DFT results

Crystal & Space group & System & Method & Result \\
\hline
MgTi$_2$O$_5$ & No. 15 & - & r²SCAN+U & share of the heat-carrying phonons' scattering that is by four-phonon collisions at 600 K by the Boltzmann equation in r2SCAN+U 10.9 % \\
Bi3FeMo2O12 & C2/c & temperature: 600 & r²SCAN+U & share of the heat-carrying phonons' scattering that is by four-phonon collisions at 600 K by the Boltzmann equation in r2SCAN+U 15.0 %; free path beyond which half of the heat is carried at 600 K by the Boltzmann equation in r2SCAN+U 6.6 nm \\
LaAl3(BO3)4 & R32 & - & r²SCAN+U & share of the heat-carrying phonons' scattering that is by four-phonon collisions at 600 K by the Boltzmann equation in r2SCAN+U 14.8 % \\